Calculated properties

CCSD(T)//ωB97X-D3(BJ) run on gaseous V(SH)3, name: tris(sulfanyl)vanadium (remark: not checked against measurements; a large triples correction; spin-contaminated) finished: adiabatic ionization energy = 8.01 eV
DFT-r2SCAN run on a-In–Ga–Zn–O with cation ratio In:Ga:Zn = 1:3:2, O atom (bonded to 2 Ga and 1 Zn; to 2 Ga and 2 Zn without the defect; 3.82 Å from the defect) at an O vacancy (charge +2; the missing O was bonded to 1 In, 1 Ga and 1 Zn; nearest metals Zn at 1.7 Å, Ga at 2.0 Å, In at 2.3 Å, Ga at 2.6 Å and Ga at 2.8 Å) (remark: such values missed their lab check; a learned potential made the glass) finished: quadrupole coupling C_Q of ¹⁷O = 5.26 MHz, field-gradient asymmetry η = 0.53
scalar-relativistic LDA run on Li–Co pair (neutral atoms, isolated), lowest electronic state found, relative to the separate atoms (remark: not checked against measurements) finished: interaction energy (0.3 Å apart) = 703.8 eV, interaction energy (0.35 Å apart) = 473.1 eV, interaction energy (0.4 Å apart) = 330.2 eV, interaction energy (0.45 Å apart) = 238.0 eV, interaction energy (0.5 Å apart) = 175.8 eV, interaction energy (0.6 Å apart) = 99.53 eV
r2SCAN+rVV10 run on a-HfAl2O5, reaction Al-O + H2O → Al-OH + H-O of one molecule with one Al-O bond, at one 1.71 Å bond picked for a low transition state, with the attacked Al bonded to 4 O, and the leaving O to 2 Al and 1 Hf at angles of 123° and 128° to the bond, before the molecule comes (remark: a learned potential made the glass) finished: Bader charge of the attacked Al = 2.48 e, Bader charge of the leaving O = -1.59 e